Computed values

aluminium in No. 225, interstitial N paired with Cu substituting for Al, 108-site supercell / RPBE on rescaled r²SCAN geometries (remark: not checked against measurements; may not be converged with the k-mesh) / binding energy (of the most stable configuration found, positive if they attract): 0.006 eV
molybdenum in No. 229, Cl_Mo–S_Mo defect pair, 108-site supercell, 4.49 Å apart, on lattice sites 4.46 Å apart, sharing 1 host neighbour / r²SCAN (remark: this method missed its lab check on indium's pairs in Cu and Ag; may not be converged with the k-mesh) / binding energy (positive if they attract): -0.022 eV
CuAl2 in I4/mcm, W-O pair (W on Al's site and interstitial O), θ phase structure, 96-site supercell, 3.59 Å apart, sharing 1 host neighbour, O beside 4 Al / r²SCAN (remark: not checked against measurements; the interaction reaches far, so further shells and periodic images may matter) / binding energy (positive if they attract): 0.212 eV
one Zn atom on free-standing monolayer 1H-MoSe2 with O in place of one Se of the upper face / HSE06+rVV10 on r²SCAN+rVV10 geometries (remark: the same calculation in r2SCAN+rVV10 missed its lab check) / binding energy (at its deepest site, against the free atom, positive if bound): 0.44 eV / energy relative to the free atom (at the transition state for passing through): 2.83 eV / energy relative to an adatom on the pristine sheet (at its deepest site): -0.21 eV / energy relative to an adatom on the pristine sheet (at the transition state for passing through): 3.06 eV
one Re atom on free-standing monolayer 1H-WSe2 with a vacancy of one W and all its six Se neighbours / HSE06+rVV10 on r²SCAN+rVV10 geometries (remark: the same calculation in r2SCAN+rVV10 missed its lab check; the empty opening is metastable) / binding energy (at its deepest site, against the free atom, positive if bound): 7.30 eV / energy relative to an adatom on the pristine sheet (at its deepest site): -6.75 eV
one Ca atom on a substrate-free 1T-HfS₂ single layer with an isolated S vacancy in the upper atomic plane of S / r²SCAN+rVV10 (remark: this method missed its lab check; a site away from the opening is lower) / binding energy (at its deepest site, against the free atom, positive if bound): 3.47 eV / energy relative to bulk Ca (at its deepest site): -1.24 eV / energy relative to an adatom on the pristine sheet (at its deepest site): 0.20 eV
single Pb atom on freestanding 1T-TiS₂ monolayer with two S vacancies at nearest sites on opposite faces / rev-vdW-DF2 on r²SCAN+rVV10 geometries (remark: the same calculation in r2SCAN+rVV10 missed its lab check; the empty opening is metastable) / binding energy (at its deepest site, against the free atom, positive if bound): 3.04 eV / energy relative to the free atom (at the transition state for passing through): -1.64 eV / energy relative to an adatom on the pristine sheet (at its deepest site): 0.36 eV / energy relative to an adatom on the pristine sheet (at the transition state for passing through): 1.76 eV
cobalt metal in No. 225, pair of hydrogen and oxygen interstitials, 108-site supercell, 5.00 Å apart, sharing no host neighbours, H beside 6 Co, O beside 6 Co / RPBE on rescaled r²SCAN geometries (remark: not checked against measurements) / binding energy (positive if they attract): -0.004 eV
O/1H-WSe₂ (one O atom, free-standing monolayer, one top-side V_Se) / HSE06-D3(BJ) on r²SCAN+rVV10 geometries (remark: barely checked against measurements; a lower site may be missing) / binding energy (at its deepest site, against the free atom, positive if bound): 7.14 eV / energy relative to ½ O2 (at its deepest site): -4.46 eV / energy relative to an adatom on the pristine sheet (at its deepest site): -4.98 eV
isolated Cs atom on defective free-standing ML 1H-MoTe₂ (one V_Te, upper Te sublayer) / rev-vdW-DF2 on r²SCAN+rVV10 geometries (remark: the same calculation in r2SCAN+rVV10 missed its lab check) / binding energy (at its deepest site, against the free atom, positive if bound): 2.42 eV / energy relative to the free atom (at the transition state for passing through): 2.37 eV / energy relative to an adatom on the pristine sheet (at its deepest site): -1.02 eV / energy relative to an adatom on the pristine sheet (at the transition state for passing through): 3.76 eV
one N atom on suspended monolayer h-BN containing a six-atom single-ring pore edged by 6 atoms, each terminated with one H / HSE06-D3(BJ) on r²SCAN+rVV10 geometries (remark: barely checked against measurements; a lower state that displaces an atom of the sheet isn't counted) / binding energy (at its deepest site, against the free atom, positive if bound): 0.73 eV / energy relative to ½ N2 (at its deepest site): 4.14 eV / energy relative to an adatom on the pristine sheet (at its deepest site): -0.53 eV
C/1H-MoS₂ (one C atom, free-standing monolayer, one top-side V_S) / r²SCAN+rVV10 (remark: barely checked against measurements; a lower site may be missing) / binding energy (at its deepest site, against the free atom, positive if bound): 6.79 eV
isolated Si atom on a free-standing pristine graphene sheet / HSE06-D3(BJ) on r²SCAN+rVV10 geometries (remark: barely checked against measurements) / binding energy (at its deepest site, against the free atom, positive if bound): 0.54 eV
one S atom on free-standing graphene with a six-atom hole (one ring) whose 6 rim atoms each carry one F / r²SCAN+rVV10 (remark: barely checked against measurements) / binding energy (at its deepest site, against the free atom, positive if bound): 1.24 eV / energy relative to an adatom on the pristine sheet (at its deepest site): -0.68 eV
one Pb atom on free-standing monolayer 1H-MoS2 with three empty S columns about one ring / rev-vdW-DF2 on r²SCAN+rVV10 geometries (remark: the same calculation in r2SCAN+rVV10 missed its lab check) / binding energy (at its deepest site, against the free atom, positive if bound): 4.65 eV / energy relative to the free atom (at the transition state for passing through): -1.74 eV / energy relative to an adatom on the pristine sheet (at its deepest site): -3.49 eV / energy relative to an adatom on the pristine sheet (at the transition state for passing through): -0.58 eV
ruthenium metal in No. 194, interstitial C paired with W substituting for Ru, 96-site supercell, 2.07 Å apart, sharing 4 host neighbours, C beside 5 Ru / PBEsol on rescaled r²SCAN geometries (remark: not checked against measurements) / binding energy (positive if they attract): 0.135 eV
isolated F atom on a free-standing pristine graphene sheet / RPBE-D3(0) on r²SCAN+rVV10 geometries (remark: barely checked against measurements) / binding energy (at its deepest site, against the free atom, positive if bound): 1.53 eV / energy relative to ½ F2 (at its deepest site): -0.56 eV
iridium in No. 225, defect pair of ruthenium and off-center oxygen, each replacing one iridium atom,, 108-site supercell, 4.30 Å apart, on lattice sites 4.72 Å apart, sharing 1 host neighbour, O beside 3 Ir / r²SCAN (remark: this method missed its lab check on indium's pairs in Cu and Ag; may include binding to the vacancy beside O) / binding energy (positive if they attract): 0.023 eV
one B atom on suspended monolayer h-BN with a tetravacancy from removing one N and its three nearest neighbours, its 6 edge atoms each passivated by one H / HSE06-D3(BJ) on r²SCAN+rVV10 geometries (remark: barely checked against measurements; a lower state that displaces an atom of the sheet isn't counted) / binding energy (at its deepest site, against the free atom, positive if bound): 2.42 eV / energy relative to an adatom on the pristine sheet (at its deepest site): -1.82 eV
isolated H atom on unsupported graphene with a DV defect / rev-vdW-DF2 on r²SCAN+rVV10 geometries (remark: barely checked against measurements) / binding energy (at its deepest site, against the free atom, positive if bound): 2.32 eV
metallic rhodium in No. 225, pair of hydrogen and nitrogen interstitials, 108-site supercell, 3.94 Å apart, sharing 1 host neighbour, H beside 6 Rh, N beside 6 Rh / r²SCAN (remark: not checked against measurements) / binding energy (positive if they attract): -0.055 eV